With DFT (r2SCAN), we obtain for Ta3RhPt2 (space group P4/mmm) a hyperbolic bandwidth of 0.00 eV and an interband ε2 averaged over 800–2500 nm of 31.

With DFT (r2SCAN), we obtain for Ba3Al2 (space group Cmmm) a hyperbolic bandwidth of 0.00 eV and an interband ε2 averaged over 800–2500 nm of 23.